Relaxed structures from a DFT study of these cases:
- bis(acetylacetonato)dicarbonylruthenium adsorbed on bare Co(0001)
- the reaction Ru(acac)2(CO)2 → C12H13O6Ru* + H* (by C-H scission; Ru(acac)2(CO)2 = bis(acetylacetonato)dicarbonylruthenium) on bare Co(0001)
- the reaction Ru(acac)2(CO)2 → Ru(acac)(CO)2* + acac* (Ru(acac)2(CO)2 = bis(acetylacetonato)dicarbonylruthenium) on bare Co(0001)
- the reaction Ru(acac)2(CO)2 → Ru(acac)2(CO)* + CO* (Ru(acac)2(CO)2 = bis(acetylacetonato)dicarbonylruthenium) on bare Co(0001)

They can include metastable forms and reference structures, such as a clean host or a free molecule. Learned potentials proposed many of the starting structures, and made any amorphous part.

A slab (C12Co112H14O6Ru, net moment 200.2 μB), relaxed in r2SCAN+rVV10 with the first 56 atoms held:
145
Lattice="13.0347 0 0 -6.5174 11.2884 0 0 0 27.5" pbc="T T F"
Co 3.724 0.537 6
Co 10.242 0.537 6
Co -0.466 1.344 6
Co 6.052 1.344 6
Co 1.862 2.15 6
Co 8.38 2.15 6
Co 4.19 2.957 6
Co 10.707 2.957 6
Co 0 3.763 6
Co 6.517 3.763 6
Co 2.328 4.569 6
Co 8.845 4.569 6
Co -1.862 5.375 6
Co 4.655 5.375 6
Co 0.465 6.182 6
Co 6.983 6.182 6
Co -3.724 6.988 6
Co 2.793 6.988 6
Co -1.397 7.794 6
Co 5.121 7.794 6
Co 0.931 8.601 6
Co 7.448 8.601 6
Co -3.259 9.407 6
Co 3.259 9.407 6
Co -0.931 10.213 6
Co 5.586 10.213 6
Co -5.121 11.02 6
Co 1.397 11.02 6
Co 5.121 0.269 8.001
Co 11.638 0.269 8.001
Co 0.931 1.075 8.001
Co 7.448 1.075 8.001
Co 3.259 1.881 8.001
Co 9.776 1.881 8.001
Co -0.931 2.688 8.001
Co 5.586 2.688 8.001
Co 1.397 3.494 8.001
Co 7.914 3.494 8.001
Co 3.724 4.3 8.001
Co 10.242 4.3 8.001
Co -0.465 5.107 8.001
Co 6.052 5.107 8.001
Co 1.862 5.913 8.001
Co 8.38 5.913 8.001
Co -2.328 6.719 8.001
Co 4.19 6.719 8.001
Co 0 7.526 8.001
Co 6.517 7.526 8.001
Co -4.19 8.332 8.001
Co 2.328 8.332 8.001
Co -1.862 9.138 8.001
Co 4.655 9.138 8.001
Co 0.466 9.945 8.001
Co 6.983 9.945 8.001
Co -3.724 10.751 8.001
Co 2.793 10.751 8.001
Co -0.469 1.349 10.036
Co 6.06 1.347 10.04
Co 8.382 2.152 10.046
Co -0.004 3.771 10.045
Co 2.791 6.988 10.048
Co -3.263 9.407 10.026
Co 3.26 9.409 10.047
Co 3.727 0.549 10.058
Co 10.242 0.539 10.054
Co 1.866 2.146 10.074
Co 4.183 2.953 10.061
Co 10.696 2.965 10.056
Co 6.521 3.765 10.052
Co 2.327 4.576 10.051
Co 8.838 4.58 10.078
Co -1.867 5.378 10.051
Co 4.66 5.376 10.052
Co 0.458 6.193 10.057
Co 6.992 6.182 10.089
Co -3.747 6.98 10.075
Co -1.416 7.812 10.08
Co 5.125 7.791 10.058
Co 0.928 8.613 10.075
Co 7.428 8.611 10.079
Co -0.928 10.194 10.105
Co 5.595 10.212 10.087
Co -5.143 10.998 10.107
Co 1.386 11.005 10.079
Co -4.2 8.389 11.937
Co 5.181 0.297 11.952
Co 11.631 0.282 11.98
Co 0.914 1.139 12.012
Co 7.475 1.084 11.972
Co 9.783 1.888 11.979
Co -0.941 2.705 11.951
Co 5.589 2.687 11.967
Co 1.387 3.521 11.963
Co 7.921 3.477 11.975
Co 3.724 4.284 11.975
Co 10.236 4.293 12.007
Co -0.459 5.107 11.978
Co 6.035 5.062 11.99
Co 1.862 5.914 11.98
Co -2.317 6.712 11.976
Co 4.175 6.701 11.968
Co -0.014 7.516 11.969
Co 6.508 7.5 12.02
Co 2.346 8.317 11.964
Co 4.649 9.117 11.969
Co 2.812 10.745 11.976
Co -3.69 10.796 11.975
Co 3.265 1.879 12.062
Co 8.341 5.919 12.135
Co -1.861 9.163 12.138
Co 0.508 9.93 12.104
Co 6.917 9.995 12.201
H -3.218 5.604 12.986
O 2.703 0.468 13.681
C -1.086 9.545 13.749
C 1.396 0.901 13.931
C 7.339 6.652 13.884
H 6.499 7.411 13.869
O -4.192 8.434 13.911
C -6.108 11.094 14.117
H 12.42 0.189 14.217
O 0.026 9.584 14.231
H 6.969 5.805 14.463
C 8.479 7.322 14.503
H 2.049 2.837 14.631
Ru -2.919 9.962 14.65
C 1.353 2.042 14.913
H 0.348 2.462 14.968
H 5.162 9.446 15.182
C -5.856 10.215 15.243
C -1.918 11.283 15.448
C -3.899 6.84 15.632
O -4.74 10.08 15.806
H 1.637 1.671 15.908
C 6.011 9.505 15.864
O 5.218 0.809 15.966
H 8.785 5.903 16.04
O -2.273 8.573 15.978
H 6.314 8.508 16.186
C -2.805 7.444 16.255
H 5.706 10.057 16.757
H -1.101 6.511 17.105
C -2.129 6.738 17.394
H -2.638 5.815 17.663
H -2.081 7.401 18.259

A slab (C12Co112H14O6Ru, net moment 201.3 μB), relaxed in r2SCAN+rVV10 with the first 56 atoms held:
145
Lattice="13.0347 0 0 -6.5174 11.2884 0 0 0 27.5" pbc="T T F"
Co 3.724 0.538 6
Co 10.242 0.538 6
Co -0.466 1.344 6
Co 6.052 1.344 6
Co 1.862 2.15 6
Co 8.38 2.15 6
Co 4.19 2.956 6
Co 10.707 2.956 6
Co 0 3.763 6
Co 6.517 3.763 6
Co 2.328 4.569 6
Co 8.845 4.569 6
Co -1.862 5.375 6
Co 4.655 5.375 6
Co 0.466 6.182 6
Co 6.983 6.182 6
Co -3.724 6.988 6
Co 2.793 6.988 6
Co -1.397 7.794 6
Co 5.121 7.794 6
Co 0.931 8.601 6
Co 7.448 8.601 6
Co -3.259 9.407 6
Co 3.259 9.407 6
Co -0.931 10.213 6
Co 5.586 10.213 6
Co -5.121 11.02 6
Co 1.397 11.02 6
Co 5.121 0.269 8.001
Co 11.638 0.269 8.001
Co 0.931 1.075 8.001
Co 7.448 1.075 8.001
Co 3.259 1.881 8.001
Co 9.776 1.881 8.001
Co -0.931 2.688 8.001
Co 5.586 2.688 8.001
Co 1.397 3.494 8.001
Co 7.914 3.494 8.001
Co 3.724 4.3 8.001
Co 10.242 4.3 8.001
Co -0.466 5.107 8.001
Co 6.052 5.107 8.001
Co 1.862 5.913 8.001
Co 8.38 5.913 8.001
Co -2.328 6.719 8.001
Co 4.19 6.719 8.001
Co 0 7.526 8.001
Co 6.517 7.526 8.001
Co -4.19 8.332 8.001
Co 2.328 8.332 8.001
Co -1.862 9.138 8.001
Co 4.655 9.138 8.001
Co 0.466 9.945 8.001
Co 6.983 9.945 8.001
Co -3.724 10.751 8.001
Co 2.793 10.751 8.001
Co 6.059 1.335 10.04
Co -0.468 1.35 10.046
Co 0.013 3.754 10.045
Co 6.519 3.753 10.046
Co 4.648 5.366 10.044
Co 2.796 6.994 10.04
Co -3.259 9.39 10.027
Co -0.931 10.224 10.048
Co -5.133 11.015 10.01
Co 1.403 11.019 10.049
Co 10.236 0.55 10.059
Co 3.748 0.584 10.096
Co 1.897 2.141 10.117
Co 8.378 2.161 10.062
Co 4.175 2.965 10.117
Co 10.701 2.961 10.063
Co 2.327 4.575 10.079
Co 8.834 4.583 10.089
Co -1.871 5.361 10.051
Co 0.453 6.19 10.064
Co 6.995 6.175 10.107
Co -3.746 6.974 10.078
Co -1.39 7.789 10.06
Co 5.133 7.792 10.058
Co 0.92 8.584 10.067
Co 7.435 8.589 10.076
Co 3.257 9.41 10.051
Co 5.578 10.216 10.055
Co 0.894 1.048 11.943
Co 1.85 5.952 11.948
Co -2.349 6.709 11.943
Co 0.5 9.958 11.943
Co -3.696 10.758 11.889
Co 11.625 0.269 11.978
Co 7.443 1.081 11.967
Co 9.776 1.879 11.988
Co 5.58 2.641 11.954
Co -0.941 2.692 11.975
Co 1.38 3.489 12.005
Co 7.904 3.495 12.018
Co 10.229 4.308 12.022
Co -0.478 5.091 11.955
Co 5.996 5.053 11.961
Co 4.18 6.718 11.956
Co 2.349 8.343 11.968
Co -4.192 8.387 11.98
Co -1.819 9.136 11.988
Co 4.657 9.134 11.976
Co 6.972 9.964 11.958
Co 2.799 10.757 11.982
Co 5.112 0.248 12.074
Co 3.711 4.305 12.088
Co 0.014 7.521 12.081
Co 6.505 7.487 12.054
Co 8.345 5.952 12.216
Co 3.196 1.829 12.452
H 8.868 4.493 13.086
O 2.862 3.415 13.689
C -1.362 8.696 13.769
H 6.509 7.545 13.901
C 7.447 6.908 13.957
O -4.337 8.896 13.954
Ru -2.594 10.159 14.156
O 2.618 0.758 14.308
O -0.595 7.926 14.293
H 1.46 5.572 14.505
H 7.179 6.052 14.576
C 8.462 7.762 14.58
C -1.159 11.25 14.558
C 2.199 3.599 14.8
O 6.207 0.563 15.065
C 1.836 1.178 15.233
C 2.055 5.012 15.242
H 3.04 5.487 15.272
H -6.066 10.885 15.329
C 1.646 2.543 15.508
C -3.939 7.444 15.779
C 1.101 0.146 16.021
H 1.572 5.091 16.213
H 8.859 6.487 16.223
O -2.752 9.487 16.166
H 1.024 2.794 16.356
H -4.71 10.712 16.433
C -3.126 8.321 16.516
H 0.497 0.581 16.813
H -1.559 7.795 17.839
C -2.647 7.893 17.874
H -3.084 6.95 18.195
H -2.872 8.672 18.604

A slab (C12Co112H14O6Ru, net moment 199.9 μB), relaxed in r2SCAN+rVV10 with the first 56 atoms held:
145
Lattice="13.0347 0 0 -6.5174 11.2884 0 0 0 27.5" pbc="T T F"
Co 3.724 0.537 6
Co 10.242 0.537 6
Co -0.466 1.344 6
Co 6.052 1.344 6
Co 1.862 2.15 6
Co 8.38 2.15 6
Co 4.19 2.957 6
Co 10.707 2.957 6
Co 0 3.763 6
Co 6.517 3.763 6
Co 2.328 4.569 6
Co 8.845 4.569 6
Co -1.862 5.375 6
Co 4.655 5.375 6
Co 0.465 6.182 6
Co 6.983 6.182 6
Co -3.724 6.988 6
Co 2.793 6.988 6
Co -1.397 7.794 6
Co 5.121 7.794 6
Co 0.931 8.601 6
Co 7.448 8.601 6
Co -3.259 9.407 6
Co 3.259 9.407 6
Co -0.931 10.213 6
Co 5.586 10.213 6
Co -5.121 11.02 6
Co 1.397 11.02 6
Co 5.121 0.269 8.001
Co 11.638 0.269 8.001
Co 0.931 1.075 8.001
Co 7.448 1.075 8.001
Co 3.259 1.881 8.001
Co 9.776 1.881 8.001
Co -0.931 2.688 8.001
Co 5.586 2.688 8.001
Co 1.397 3.494 8.001
Co 7.914 3.494 8.001
Co 3.724 4.3 8.001
Co 10.242 4.3 8.001
Co -0.465 5.107 8.001
Co 6.052 5.107 8.001
Co 1.862 5.913 8.001
Co 8.38 5.913 8.001
Co -2.328 6.719 8.001
Co 4.19 6.719 8.001
Co 0 7.526 8.001
Co 6.517 7.526 8.001
Co -4.19 8.332 8.001
Co 2.328 8.332 8.001
Co -1.862 9.138 8.001
Co 4.655 9.138 8.001
Co 0.466 9.945 8.001
Co 6.983 9.945 8.001
Co -3.724 10.751 8.001
Co 2.793 10.751 8.001
Co 4.185 2.953 10.039
Co 2.323 4.562 10.043
Co -1.875 5.379 10.046
Co 0.458 6.179 10.039
Co 2.797 6.992 10.048
Co 0.926 8.592 10.044
Co 7.441 8.592 10.049
Co -3.265 9.407 10.045
Co 5.583 10.198 10.027
Co 3.727 0.532 10.055
Co 10.221 0.528 10.071
Co 6.047 1.341 10.05
Co -0.45 1.358 10.123
Co 1.849 2.131 10.089
Co 8.368 2.165 10.066
Co 10.727 2.949 10.071
Co -0.014 3.752 10.081
Co 6.519 3.762 10.082
Co 8.824 4.554 10.065
Co 4.654 5.375 10.051
Co 6.969 6.184 10.05
Co -3.731 6.984 10.055
Co -1.404 7.795 10.059
Co 5.113 7.785 10.078
Co 3.251 9.429 10.104
Co -0.934 10.211 10.05
Co -5.132 11.04 10.078
Co 1.416 11.014 10.08
Co 10.234 4.343 11.947
Co 6.994 9.929 11.936
Co 11.635 0.24 11.953
Co 5.123 0.26 11.982
Co 7.422 1.056 11.953
Co 3.284 1.876 11.964
Co 9.747 1.925 11.988
Co 5.569 2.688 11.974
Co 1.411 3.504 11.958
Co 3.728 4.306 11.962
Co -0.476 5.129 11.957
Co 6.042 5.109 11.978
Co 1.86 5.91 11.952
Co 8.361 5.939 11.965
Co -2.337 6.733 11.985
Co -0.009 7.519 11.967
Co -4.195 8.334 11.974
Co 2.309 8.301 11.959
Co -1.866 9.134 11.981
Co 4.672 9.142 12.006
Co 0.445 9.932 11.958
Co -3.707 10.733 11.968
Co -0.945 2.708 12.124
Co 7.9 3.518 12.088
Co 4.164 6.706 12.063
Co 6.525 7.529 12.069
Co 0.974 1.051 12.181
Co 2.772 10.717 12.203
C 5.191 7.538 13.443
C 9.294 2.34 13.816
Ru 10.713 1.078 14.127
O -0.912 2.561 14.245
O 2.9 10.785 14.25
O 8.467 3.068 14.294
C 0.973 1.039 14.441
C 0.363 2.321 14.404
H 0.773 4.436 14.481
H 0.831 9.151 14.548
O 5.113 7.681 14.616
H 2.344 8.25 14.62
H 2.033 1.062 14.668
H 2.217 3.404 14.685
O 5.588 10.935 14.789
C -6.201 11.106 14.8
C 1.151 3.5 14.894
H -4.335 10.033 14.974
H 7.225 9.022 15.063
C 1.72 8.97 15.164
C -5.364 9.98 15.329
C 2.48 10.237 15.346
H 1.014 3.535 15.982
H 1.418 8.535 16.114
O 10.546 1.391 16.2
H -5.362 10.052 16.422
C 2.681 10.755 16.616
C 9.898 0.635 16.978
H 2.234 10.195 17.425
C 9.885 1.063 18.418
H 9.209 1.915 18.52
H 10.879 1.403 18.707
H 9.552 0.27 19.084

A slab (C12Co112H14O6Ru, net moment 200.2 μB), relaxed in r2SCAN+rVV10 with the first 56 atoms held:
145
Lattice="13.0347 0 0 -6.5174 11.2884 0 0 0 27.5" pbc="T T F"
Co 3.724 0.538 6
Co 10.242 0.538 6
Co -0.466 1.344 6
Co 6.052 1.344 6
Co 1.862 2.15 6
Co 8.38 2.15 6
Co 4.19 2.956 6
Co 10.707 2.956 6
Co 0 3.763 6
Co 6.517 3.763 6
Co 2.328 4.569 6
Co 8.845 4.569 6
Co -1.862 5.375 6
Co 4.655 5.375 6
Co 0.466 6.182 6
Co 6.983 6.182 6
Co -3.724 6.988 6
Co 2.793 6.988 6
Co -1.397 7.794 6
Co 5.121 7.794 6
Co 0.931 8.601 6
Co 7.448 8.601 6
Co -3.259 9.407 6
Co 3.259 9.407 6
Co -0.931 10.213 6
Co 5.586 10.213 6
Co -5.121 11.02 6
Co 1.397 11.02 6
Co 5.121 0.269 8.001
Co 11.638 0.269 8.001
Co 0.931 1.075 8.001
Co 7.448 1.075 8.001
Co 3.259 1.881 8.001
Co 9.776 1.881 8.001
Co -0.931 2.688 8.001
Co 5.586 2.688 8.001
Co 1.397 3.494 8.001
Co 7.914 3.494 8.001
Co 3.724 4.3 8.001
Co 10.242 4.3 8.001
Co -0.466 5.107 8.001
Co 6.052 5.107 8.001
Co 1.862 5.913 8.001
Co 8.38 5.913 8.001
Co -2.328 6.719 8.001
Co 4.19 6.719 8.001
Co 0 7.526 8.001
Co 6.517 7.526 8.001
Co -4.19 8.332 8.001
Co 2.328 8.332 8.001
Co -1.862 9.138 8.001
Co 4.655 9.138 8.001
Co 0.466 9.945 8.001
Co 6.983 9.945 8.001
Co -3.724 10.751 8.001
Co 2.793 10.751 8.001
Co 6.045 1.343 10.047
Co 4.184 2.959 10.043
Co 2.319 4.556 10.047
Co -1.869 5.378 10.047
Co 0.468 6.176 10.044
Co 0.931 8.591 10.042
Co 7.447 8.593 10.046
Co -3.264 9.404 10.049
Co -0.931 10.211 10.05
Co 5.585 10.199 10.021
Co 3.729 0.532 10.052
Co 10.223 0.533 10.066
Co -0.448 1.356 10.127
Co 1.847 2.127 10.087
Co 8.367 2.168 10.064
Co 10.729 2.948 10.069
Co -0.016 3.748 10.079
Co 6.517 3.766 10.076
Co 8.828 4.554 10.067
Co 4.645 5.385 10.075
Co 6.978 6.182 10.052
Co -3.724 6.984 10.053
Co 2.807 6.984 10.067
Co -1.398 7.793 10.057
Co 5.102 7.781 10.069
Co 3.248 9.439 10.095
Co -5.128 11.04 10.079
Co 1.416 11.019 10.084
Co 10.242 4.341 11.948
Co 6.986 9.93 11.939
Co 11.621 0.231 11.95
Co 5.121 0.259 11.98
Co 7.42 1.064 11.95
Co 3.279 1.873 11.963
Co 9.745 1.928 11.987
Co 5.574 2.686 11.973
Co 1.405 3.492 11.96
Co 3.725 4.292 11.972
Co -0.473 5.12 11.959
Co 6.05 5.11 11.978
Co 1.854 5.902 11.965
Co 8.374 5.933 11.966
Co -2.328 6.731 11.984
Co -0.006 7.52 11.966
Co 6.528 7.521 11.976
Co -4.185 8.332 11.979
Co 2.318 8.314 11.958
Co -1.864 9.134 11.979
Co 4.678 9.128 11.96
Co 0.447 9.929 11.958
Co -3.704 10.735 11.969
Co -0.946 2.694 12.125
Co 7.904 3.518 12.087
Co 4.184 6.717 12.143
Co 0.97 1.033 12.192
Co 2.763 10.723 12.208
C 9.301 2.346 13.811
C 4.182 6.806 13.873
Ru 10.69 1.048 14.125
O -0.882 2.49 14.227
O 8.483 3.077 14.302
O 2.806 10.822 14.264
C 0.945 0.897 14.441
C 0.388 2.203 14.383
H 0.927 4.293 14.388
H 0.45 9.583 14.525
H 2.006 0.879 14.666
H 1.79 8.454 14.688
H 2.283 3.186 14.75
O 5.513 10.859 14.801
C -6.272 10.99 14.802
C 1.214 3.356 14.874
O 4.165 6.872 15.028
H 7.083 8.89 15.034
H -4.445 9.844 14.958
C 1.28 9.286 15.182
C -5.473 9.828 15.317
C 2.218 10.431 15.35
H 0.997 3.465 15.944
H 0.874 8.948 16.133
O 10.541 1.413 16.19
H -5.466 9.883 16.411
C 2.398 11.003 16.6
C 9.758 0.787 16.957
H 1.821 10.564 17.401
C 9.74 1.27 18.381
H 9.18 2.208 18.419
H 10.757 1.486 18.705
H 9.274 0.556 19.056

A slab (C12Co112H14O6Ru, net moment 200.8 μB), relaxed in r2SCAN+rVV10 with the first 56 atoms held:
145
Lattice="13.0347 0 0 -6.5174 11.2884 0 0 0 27.5" pbc="T T F"
Co 3.724 0.537 6
Co 10.242 0.537 6
Co -0.466 1.344 6
Co 6.052 1.344 6
Co 1.862 2.15 6
Co 8.38 2.15 6
Co 4.19 2.957 6
Co 10.707 2.957 6
Co 0 3.763 6
Co 6.517 3.763 6
Co 2.328 4.569 6
Co 8.845 4.569 6
Co -1.862 5.375 6
Co 4.655 5.375 6
Co 0.465 6.182 6
Co 6.983 6.182 6
Co -3.724 6.988 6
Co 2.793 6.988 6
Co -1.397 7.794 6
Co 5.121 7.794 6
Co 0.931 8.601 6
Co 7.448 8.601 6
Co -3.259 9.407 6
Co 3.259 9.407 6
Co -0.931 10.213 6
Co 5.586 10.213 6
Co -5.121 11.02 6
Co 1.397 11.02 6
Co 5.121 0.269 8.001
Co 11.638 0.269 8.001
Co 0.931 1.075 8.001
Co 7.448 1.075 8.001
Co 3.259 1.881 8.001
Co 9.776 1.881 8.001
Co -0.931 2.688 8.001
Co 5.586 2.688 8.001
Co 1.397 3.494 8.001
Co 7.914 3.494 8.001
Co 3.724 4.3 8.001
Co 10.242 4.3 8.001
Co -0.465 5.107 8.001
Co 6.052 5.107 8.001
Co 1.862 5.913 8.001
Co 8.38 5.913 8.001
Co -2.328 6.719 8.001
Co 4.19 6.719 8.001
Co 0 7.526 8.001
Co 6.517 7.526 8.001
Co -4.19 8.332 8.001
Co 2.328 8.332 8.001
Co -1.862 9.138 8.001
Co 4.655 9.138 8.001
Co 0.466 9.945 8.001
Co 6.983 9.945 8.001
Co -3.724 10.751 8.001
Co 2.793 10.751 8.001
Co 10.243 0.535 10.035
Co -0.451 1.343 10.043
Co 6.091 1.348 10.027
Co 4.177 2.931 10.032
Co 10.687 2.96 10.039
Co -0.016 3.768 10.038
Co 2.321 4.56 10.041
Co -1.877 5.379 10.049
Co 4.654 5.363 10.046
Co -3.733 7.011 10.044
Co 2.797 6.974 10.046
Co 5.118 7.787 10.044
Co 3.253 9.406 10.029
Co -0.915 10.192 10.025
Co 5.605 10.201 10.044
Co 3.685 0.528 10.084
Co 1.847 2.148 10.094
Co 8.369 2.144 10.114
Co 6.523 3.769 10.06
Co 8.826 4.558 10.068
Co 0.456 6.187 10.071
Co 6.979 6.186 10.051
Co -1.386 7.799 10.082
Co 0.93 8.574 10.067
Co 7.464 8.609 10.095
Co -5.105 11.013 10.128
Co 1.392 11.038 10.076
Co -3.246 9.421 10.176
Co 5.165 0.29 11.852
Co 11.611 0.266 11.943
Co -0.959 2.706 11.941
Co 5.552 2.682 11.928
Co 4.646 9.122 11.946
Co 9.802 1.871 11.966
Co 1.362 3.525 11.964
Co 3.717 4.28 11.956
Co 10.219 4.31 11.975
Co -0.488 5.099 11.966
Co 6.039 5.102 11.972
Co 1.884 5.896 11.965
Co 8.373 5.919 11.966
Co -2.369 6.725 11.956
Co 4.193 6.701 11.971
Co 6.496 7.507 11.966
Co 2.382 8.323 11.96
Co 0.573 9.935 11.995
Co 2.803 10.754 11.963
Co 0.831 1.081 12.071
Co 3.212 1.883 12.054
Co 7.892 3.471 12.063
Co 0.039 7.471 12.077
Co -4.185 8.373 12.098
Co -1.748 9.125 12.085
Co 6.913 9.964 12.07
Co 7.444 1.08 12.249
Co -3.458 10.73 12.435
O 2.633 0.935 13.737
C -0.216 8.962 13.656
O -4.338 9.455 13.766
C 1.333 1.052 14.039
C -5.612 9.778 14.038
Ru -0.732 10.777 14.046
C -6.036 11.166 13.991
O 0.076 7.892 14.165
C 7.527 2.173 14.252
H 8.163 3.065 14.302
H 12.528 0.043 14.415
H 10.144 1.856 14.647
H 1.47 3.109 14.62
H 6.854 7.793 14.605
O 5.305 1.506 14.743
C 6.164 2.411 14.701
H 6.383 4.555 14.816
C 8.163 1.014 14.863
C 0.976 2.19 14.949
C 6.695 8.823 14.939
H -0.1 2.36 14.977
H 5.625 9.027 14.963
H 4.736 3.94 15.14
H 10.085 0.144 15.169
O 1.027 11.273 15.227
C 9.61 1.121 15.255
C 5.801 3.752 15.269
C -1.92 10.11 15.342
H 1.329 1.961 15.961
H 7.104 8.915 15.952
O -2.645 9.673 16.117
H 9.655 1.435 16.303
H 6.023 3.731 16.342

A slab (C12Co112H14O6Ru, net moment 200.7 μB), relaxed in r2SCAN+rVV10 with the first 56 atoms held:
145
Lattice="13.0347 0 0 -6.5174 11.2884 0 0 0 27.5" pbc="T T F"
Co 3.724 0.538 6
Co 10.242 0.538 6
Co -0.466 1.344 6
Co 6.052 1.344 6
Co 1.862 2.15 6
Co 8.38 2.15 6
Co 4.19 2.956 6
Co 10.707 2.956 6
Co 0 3.763 6
Co 6.517 3.763 6
Co 2.328 4.569 6
Co 8.845 4.569 6
Co -1.862 5.375 6
Co 4.655 5.375 6
Co 0.466 6.182 6
Co 6.983 6.182 6
Co -3.724 6.988 6
Co 2.793 6.988 6
Co -1.397 7.794 6
Co 5.121 7.794 6
Co 0.931 8.601 6
Co 7.448 8.601 6
Co -3.259 9.407 6
Co 3.259 9.407 6
Co -0.931 10.213 6
Co 5.586 10.213 6
Co -5.121 11.02 6
Co 1.397 11.02 6
Co 5.121 0.269 8.001
Co 11.638 0.269 8.001
Co 0.931 1.075 8.001
Co 7.448 1.075 8.001
Co 3.259 1.881 8.001
Co 9.776 1.881 8.001
Co -0.931 2.688 8.001
Co 5.586 2.688 8.001
Co 1.397 3.494 8.001
Co 7.914 3.494 8.001
Co 3.724 4.3 8.001
Co 10.242 4.3 8.001
Co -0.466 5.107 8.001
Co 6.052 5.107 8.001
Co 1.862 5.913 8.001
Co 8.38 5.913 8.001
Co -2.328 6.719 8.001
Co 4.19 6.719 8.001
Co 0 7.526 8.001
Co 6.517 7.526 8.001
Co -4.19 8.332 8.001
Co 2.328 8.332 8.001
Co -1.862 9.138 8.001
Co 4.655 9.138 8.001
Co 0.466 9.945 8.001
Co 6.983 9.945 8.001
Co -3.724 10.751 8.001
Co 2.793 10.751 8.001
Co 10.249 0.537 10.046
Co 4.181 2.935 10.047
Co 10.699 2.96 10.045
Co -0.009 3.762 10.044
Co 6.516 3.761 10.047
Co 2.333 4.566 10.043
Co 8.846 4.569 10.046
Co 0.465 6.171 10.044
Co -3.732 7.008 10.047
Co -1.404 7.801 10.048
Co 5.12 7.784 10.039
Co 3.242 9.404 10.05
Co -0.917 10.196 10.043
Co 5.598 10.202 10.047
Co 3.704 0.522 10.106
Co -0.449 1.34 10.053
Co 6.07 1.338 10.053
Co 1.86 2.149 10.08
Co 8.37 2.14 10.078
Co -1.868 5.381 10.054
Co 4.655 5.365 10.053
Co 6.982 6.177 10.051
Co 2.792 6.988 10.064
Co 0.943 8.594 10.055
Co 7.454 8.608 10.088
Co 1.388 11.04 10.088
Co -3.249 9.419 10.15
Co -5.115 11.003 10.156
Co 5.15 0.261 11.936
Co 1.376 3.544 11.95
Co 0.002 7.485 11.944
Co 4.629 9.105 11.93
Co 11.635 0.27 11.964
Co 3.243 1.902 12.046
Co 9.789 1.892 11.964
Co -0.944 2.706 11.958
Co 5.562 2.685 11.952
Co 7.912 3.512 11.963
Co 3.722 4.295 11.976
Co 10.234 4.314 11.974
Co -0.48 5.109 11.974
Co 6.048 5.088 11.978
Co 1.865 5.9 11.972
Co 8.381 5.922 11.959
Co -2.342 6.737 11.963
Co 4.188 6.695 11.972
Co 6.489 7.486 11.967
Co 2.352 8.308 12.029
Co 0.549 9.903 12.018
Co 2.827 10.76 11.961
Co 0.898 1.106 12.066
Co 7.456 1.101 12.105
Co -4.193 8.354 12.054
Co -1.764 9.136 12.058
Co 6.87 9.918 12.094
Co -3.593 10.707 12.395
O 2.215 0.876 13.644
O -4.284 9.362 13.781
C 0.981 9.507 13.776
C 0.954 0.779 14.084
C 7.448 9.494 14.077
C -6.212 10.775 14.113
Ru -0.689 10.546 14.164
O 7.118 0.91 14.285
H 8.114 3.594 14.358
H 7.098 7.395 14.411
C -1.563 8.953 14.51
O 1.792 8.979 14.474
H 5.828 10.789 14.548
H 0.87 2.835 14.687
H -0.641 1.938 14.923
C 6.846 8.362 14.861
H 5.763 8.452 14.936
C 0.446 1.871 14.977
H 9.121 2.281 14.964
O -1.975 7.993 15.013
C 7.024 1.914 15.099
C 8.199 2.832 15.151
O 4.57 0.255 15.448
C 5.911 2.181 15.879
H 7.278 8.373 15.868
C 4.748 1.398 15.972
H 0.726 1.657 16.015
H 2.989 2.558 16.089
H 8.254 3.361 16.103
H 5.941 3.083 16.476
C 3.591 1.936 16.758
H 2.971 1.117 17.116
H 3.918 2.56 17.588
